Experiment gives unstrained CuGaS2 (I-42d) a density of 4.45 g/cm³ (single crystal). With PBE+D3(BJ), we obtain for copper thiogallate (CuGaS2) (space group P4/mmm, #123) (-0.8% uniaxial strain parallel to [001]) a lattice constant a of 3.552 Å, a lattice constant c of 4.899 Å, a density of 5.304 g/cm³, a mean distance to the nearest neighbour of 2.450 Å, a shortest distance from Cu to its first shell of neighbours of 2.450 Å and a longest distance from Cu to its first shell of neighbours of 2.511 Å. In the lab, unstrained NiFe (tetrataenite, P4/mmm) shows a density of 8.275 g/cm³ (calculated from cell). In the lab, unstrained NiFe (tetrataenite, tetraauricupride type, P4/mmm) shows a = 2.533, c = 3.582 Å (primitive tetragonal cell, Z=1). Calculations on L10 NiFe (-0.5% (001) biaxial strain) with DFT (PBE) yield a lattice constant a of 2.502 Å, a lattice constant c of 3.593 Å, a density of 8.456 g/cm³, a mean distance to the nearest neighbour of 2.502 Å, a shortest distance from Ni to its first shell of neighbours of 2.502 Å and a longest distance from Ni to its first shell of neighbours of 2.521 Å.